Calculated properties

Calculations on orthorhombic BeSeO3·H2O (P212121, No. 19) with r2SCAN yield a maximum longitudinal piezoelectric coefficient e33* of 0.08 C m⁻², a largest longitudinal piezoelectric modulus d of 0.9 pC/N, a max. piezo charge constant d (shear mode) of 4.3 pC/N, an unsigned hydrostatic piezo coefficient dh of 0.0 pC/N, a maximum longitudinal piezoelectric voltage coefficient g33* of 18.3 mV m/N and a highest thickness coupling coefficient k_t² of 0.3 %.

Calculations on Bi2GeSe4 (R3m) with r2SCAN+rVV10 and r2SCAN yield a maximum longitudinal piezoelectric coefficient e33* of 0.84 C m⁻², a largest longitudinal piezoelectric modulus d of 29.3 pC/N, a max. piezo charge constant d (shear mode) of 34.3 pC/N, an unsigned hydrostatic piezo coefficient dh of 18.2 pC/N, a maximum longitudinal piezoelectric voltage coefficient g33* of 137 mV m/N and a highest thickness coupling coefficient k_t² of 9.2 %.